Task: estimate the HSE06 result for an added F atom (bonded to 2 Al at 1.83 to 1.85 Å with an angle of 131°; 0.9 Å into the amorphous Al2O3 from the interface) at an O vacancy with added F (charge +1; 0.9 Å into the amorphous Al2O3 from the interface) in a stack of amorphous Al$_2$O$_3$ on (-201) β-Ga$_2$O$_3$ (remark: one small model of the interface; the glass has partly ordered).
Answer: q$_{IAO}$(F) in the ground state -0.46 e

Task: estimate the HSE06 result for an added F atom (bonded to 1 Si at 1.61 Å; 0.2 Å into the amorphous SiO2 from the interface) at a regular Si-Si bond with added 2 F (charge 0; 1.1 Å into the Si from the interface) in a stack of SiO2 on Si(001) (model 2) (remark: one small model of the interface).
Answer: q$_{IAO}$(F) in the ground state -0.55 e

Task: estimate the HSE06 result for an added F atom (bonded to 1 Zn at 2.00 Å, 1 Ga at 2.13 Å and 1 Hf at 2.30 Å; 0.8 Å into the amorphous InGaZnO4 from the interface) at an O vacancy with added F (charge +1; 0.8 Å into the amorphous InGaZnO4 from the interface) in a stack of amorphous HfO$_2$/amorphous InGaZnO$_4$ heterostructure (remark: one small model of the interface; includes a wider rearrangement of the stack; atoms move off their sites).
Answer: q$_{IAO}$(F) in the ground state -0.60 e

Task: estimate the HSE06 result for an added F atom (bonded to 1 Ga at 1.91 Å and 1 Hf at 2.12 Å with an angle of 145°; 0.3 Å into the amorphous InGaZn4O7 from the interface) at an O vacancy with added F (charge +1; 0.3 Å into the amorphous InGaZn4O7 from the interface) in a stack of amorphous HfO$_2$/amorphous InGaZn$_4$O$_7$ heterostructure (remark: one small model of the interface).
Answer: q$_{IAO}$(F) in the ground state -0.51 e

Q: What does HSE06 give for an added F atom (bonded to 1 Si at 1.59 Å; 5.9 Å into the amorphous SiO2 from the interface) at an O vacancy with added F (charge -1; 3.8 Å into the amorphous SiO2 from the interface) in a stack of SiO$_2$/Si$_{0.75}$Ge$_{0.25}$(001) strained to Si (remark: one small model of the interface; the alloy is an ordered stand-in)?
A: The q$_{IAO}$(F) in the ground state is -0.55 e.

Task: estimate the HSE06 result for an added F atom (bonded to 1 Ga at 1.86 Å and 1 Zn at 2.06 Å with an angle of 126°; 3.9 Å into the amorphous InGaZnO4 from the interface) at an O vacancy with added 2 F (charge 0; 2.9 Å into the amorphous InGaZnO4 from the interface) in a stack of a-SiO$_2$/a-InGaZnO$_4$ stack (model 2) (remark: one small model of the interface; includes a wider rearrangement of the stack).
Answer: q$_{IAO}$(F) in the ground state -0.59 e

Task: estimate the HSE06 result for an added F atom (bonded to 3 Hf at 2.09 to 2.60 Å; 1.6 Å into the amorphous HfO2 from the interface) at an O vacancy with added F (charge -1; 1.6 Å into the amorphous HfO2 from the interface) in a stack of amorphous HfO$_2$/amorphous SiO$_2$ heterostructure (remark: one small model of the interface; includes a wider rearrangement of the stack; atoms move off their sites).
Answer: q$_{IAO}$(F) in the ground state -0.48 e

Task: estimate the HSE06 result for an added F atom (bonded to 3 Al at 1.75 to 2.07 Å; 1.1 Å into the amorphous Al2O3 from the interface at the N face (000-1) of Al0.25Ga0.75N) at an O vacancy with added 2 F (charge 0; 1.2 Å into the amorphous Al2O3 from the interface at the N face (000-1) of Al0.25Ga0.75N) in a stack of Al$_{0.25}$Ga$_{0.75}$N(0001)–Al$_2$O$_3$ interface structure (remark: one small model of the interface; the glass has partly ordered).
Answer: q$_{IAO}$(F) in the ground state -0.46 e